DFT results

Formula, Symmetry, Case, Method, Result
Ru3ZrN4, #12, -, WC, density of states within about 0.2 eV of the Fermi level 0.574 states/eV per atom
InGa2P3, R3, at 4.5 GPa, GW (G0W0 from PBE), calculated smallest direct gap 1.797 eV